Computed values

## a Si dangling bond (backed by one Ge, one O and one Si) near the interface of SiO2 on Si0.5Ge0.5(001) strained to Si, 0.7 Å into the Si0.5Ge0.5 from interface 2, total charge +1, reaction: among the atoms of Si-H + H in a bond of the channel, a step that breaks Si-H and Si-H and forms Si-Si and H-H
HISS results
remark: one path at one site in one model; a more direct path may be much lower; the H2 is bound to the site; the same calculation in HSE06 missed its lab check
ΔE of the transition state vs. lone neutral DB, free H<sub>2</sub> and one hole at E<sub>VBM</sub>(Si<sub>0.5</sub>Ge<sub>0.5</sub>): 1.15 eV